First-principles data

According to HSE06 + spin-orbit coupling, GaP0.25Sb0.75/In0.1875Al0.8125P on In0.1875Ga0.8125As(110) has an electron barrier from the first layer into the second of -0.0149 eV, a hole barrier from the first layer into the second of 1.51 eV, a theoretical first layer's gap of 0.528 eV and a theoretical second layer's gap of 2.02 eV. At the HSE06 + spin-orbit coupling level, In0.9375Al0.0625As0.3125P0.6875/Hg0.25Zn0.75Se0.25Te0.75 on InAs0.5P0.5(110) (remark: this method failed a lab check: barrier for electrons) shows an electron barrier from the first layer into the second of 0.451 eV. According to HSE06 + spin-orbit coupling, Al0.0625Ga0.9375As/In0.0625Ga0.9375As0.625Sb0.375 on GaAs(001) has an electron barrier from the first layer into the second of 0.0176 eV, a hole barrier from the first layer into the second of -0.619 eV, a theoretical first layer's gap of 1.37 eV and a theoretical second layer's gap of 0.772 eV. According to a dielectric-dependent hybrid + spin-orbit coupling, a PbTiO3/CaZrO3 heterostructure grown on SrTiO3(001) (remark: this method failed a lab check: barrier for electrons) has an electron barrier from the first layer into the second of 2.31 eV. According to HSE06 + spin-orbit coupling, an In0.375Ga0.625As0.8125Sb0.1875/In0.1875Al0.0625Ga0.75As0.5Sb0.5 heterostructure grown on InP(001) has an electron barrier from the first layer into the second of 0.374 eV, a hole barrier from the first layer into the second of -0.225 eV, a theoretical first layer's gap of 0.505 eV and a theoretical second layer's gap of 0.653 eV. According to HSE06 + spin-orbit coupling, an InxGa1−xAs (x = 0.5)/AlP heterostructure grown on Al0.5Ga0.5As(001) has an electron barrier from the first layer into the second of 0.0401 eV, a hole barrier from the first layer into the second of 1.06 eV, a theoretical first layer's gap of 0.769 eV and a theoretical second layer's gap of 1.87 eV. According to HSE06 + spin-orbit coupling, an InxGa1−xAs (x = 0.375)/InxGa1−xP (x = 0.875) heterostructure grown on In0.375Al0.625As(001) has an electron barrier from the first layer into the second of 0.278 eV, a hole barrier from the first layer into the second of 0.443 eV, a theoretical first layer's gap of 0.726 eV and a theoretical second layer's gap of 1.45 eV. At the HSE06 + spin-orbit coupling level, InAs0.3125P0.6875/In0.9375Ga0.0625As0.1875P0.8125 on InP(001) shows an electron barrier from the first layer into the second of 0.0674 eV, a hole barrier from the first layer into the second of 0.105 eV, a theoretical first layer's gap of 1.02 eV and a theoretical second layer's gap of 1.19 eV. According to HSE06 + spin-orbit coupling, an InxGa1−xSb (x = 0.375)/AlAs1−xSbx (x = 0.75) heterostructure grown on In0.125Al0.875Sb(001) has an electron barrier from the first layer into the second of 0.432 eV, a hole barrier from the first layer into the second of 0.504 eV, a theoretical first layer's gap of 0.283 eV and a theoretical second layer's gap of 1.22 eV. According to HSE06 + spin-orbit coupling, an InxAl1−xAs (x = 0.4375)/InxGa1−xSb (x = 0.1875) heterostructure grown on In0.75Al0.25As(110) has an electron barrier from the first layer into the second of 0.248 eV, a hole barrier from the first layer into the second of -1.08 eV, a theoretical first layer's gap of 1.21 eV and a theoretical second layer's gap of 0.382 eV. According to HSE06 + spin-orbit coupling, an InxGa1−xAs (x = 0.4375)/In0.125Al0.625Ga0.25As heterostructure grown on In0.5Al0.5As(001) has an electron barrier from the first layer into the second of 0.729 eV, a hole barrier from the first layer into the second of 0.229 eV, a theoretical first layer's gap of 0.645 eV and a theoretical second layer's gap of 1.60 eV. According to HSE06 + spin-orbit coupling, Zn0.0625Cd0.9375Se/MgS0.1875Se0.8125 on InP(001) has an electron barrier from the first layer into the second of 1.24 eV, a hole barrier from the first layer into the second of 1.01 eV, a theoretical first layer's gap of 1.36 eV and a theoretical second layer's gap of 3.61 eV. At the HSE06 + spin-orbit coupling level, an In0.1875Ga0.8125As0.5625P0.4375/In0.5Al0.3125Ga0.1875P heterostructure grown on GaAs(001) shows an electron barrier from the first layer into the second of 0.178 eV, a hole barrier from the first layer into the second of 0.498 eV, a theoretical first layer's gap of 1.52 eV and a theoretical second layer's gap of 2.20 eV. At the HSE06 + spin-orbit coupling level, a Ge/Si1−xGex (x = 0.78125) heterostructure grown on Si0.5Ge0.5(001) shows an electron barrier from the first layer into the second of -0.0779 eV, a hole barrier from the first layer into the second of 0.228 eV, a theoretical first layer's gap of 0.681 eV and a theoretical second layer's gap of 0.832 eV. At the a dielectric-dependent hybrid + spin-orbit coupling level, a LaGaO3/KNbO3 heterostructure grown on SrTiO3(001) (remark: this method failed a lab check: barrier for electrons) shows an electron barrier from the first layer into the second of -2.73 eV. At the HSE06 + spin-orbit coupling level, GaN/In0.125Ga0.875N on GaN(10−10) shows an electron barrier from the first layer into the second of -0.308 eV, a theoretical first layer's gap of 3.22 eV and a theoretical second layer's gap of 2.77 eV. At the HSE06 + spin-orbit coupling level, an InxGa1−xAs (x = 0.9375)/InAs1−xPx (x = 0.9375) heterostructure grown on GaSb(001) shows an electron barrier from the first layer into the second of 0.442 eV, a hole barrier from the first layer into the second of 0.218 eV, a theoretical first layer's gap of 0.241 eV and a theoretical second layer's gap of 0.901 eV. According to HSE06 + spin-orbit coupling, an InxGa1−xAs (x = 0.4375)/In0.75Ga0.25As0.1875P0.8125 heterostructure grown on In0.25Ga0.75As(001) has an electron barrier from the first layer into the second of 0.231 eV, a hole barrier from the first layer into the second of 0.365 eV, a theoretical first layer's gap of 0.747 eV and a theoretical second layer's gap of 1.34 eV. According to HSE06 + spin-orbit coupling, Al0.0625Ga0.9375As0.5625Sb0.4375/In0.5Al0.0625Ga0.4375As on In0.375Al0.625As(001) has an electron barrier from the first layer into the second of -0.418 eV, a hole barrier from the first layer into the second of 0.364 eV, a theoretical first layer's gap of 0.845 eV and a theoretical second layer's gap of 0.791 eV. According to HSE06 + spin-orbit coupling, In0.5625Al0.1875Ga0.25As/Al0.1875Ga0.8125As0.0625Sb0.9375 on InP(001) has an electron barrier from the first layer into the second of 0.744 eV, a hole barrier from the first layer into the second of -0.809 eV, a theoretical first layer's gap of 0.882 eV and a theoretical second layer's gap of 0.817 eV. According to HSE06 + spin-orbit coupling, an In0.625Al0.25Ga0.125As/GaAs1−xSbx (x = 0.9375) heterostructure grown on InP(001) has an electron barrier from the first layer into the second of 0.676 eV, a hole barrier from the first layer into the second of -0.912 eV, a theoretical first layer's gap of 0.924 eV and a theoretical second layer's gap of 0.688 eV. According to HSE06 + spin-orbit coupling, an AlxGa1−xN (x = 0.875)/AlN heterostructure grown on AlN(10−10) has an electron barrier from the first layer into the second of 0.234 eV, a theoretical first layer's gap of 5.30 eV and a theoretical second layer's gap of 5.64 eV. At the HSE06 + spin-orbit coupling level, a Si0.5625Ge0.40625Sn0.03125/Si1−xGex (x = 0.03125) heterostructure grown on Si(001) shows an electron barrier from the first layer into the second of -0.123 eV, a hole barrier from the first layer into the second of 0.501 eV, a theoretical first layer's gap of 0.719 eV and a theoretical second layer's gap of 1.10 eV. According to HSE06 + spin-orbit coupling, an Al0.0625Ga0.9375As0.4375Sb0.5625/In0.4375Al0.5625As0.875Sb0.125 heterostructure grown on InP(001) has an electron barrier from the first layer into the second of 0.0114 eV, a hole barrier from the first layer into the second of 0.539 eV, a theoretical first layer's gap of 0.777 eV and a theoretical second layer's gap of 1.33 eV.